crystal; system; functional; remark; Ru 3d5/2 core-level binding energy relative to EF (calibrated against one experimental peak) [eV]; Ru 3d5/2 chemical shift referenced to the substrate's own Ru 3d5/2 line [eV]
O(2×2)/Ru(0001) surface with hcp-site O at 1/4 ML coverage; "surface Ru atom (bonded to 9 Ru, and to C of the adsorbate; 1.2 Å below the adsorbate-free surface's top heavy atom; one of 2 alike) beside intact adsorbed MgCp2, θ = 0.99 nm⁻²"; PBEsol ΔSCF on r2SCAN+rVV10 geometries; "its lab check passed, but had no case like this; partly dissociated, with a bond stretched by over 18%"; 279.66; -0.33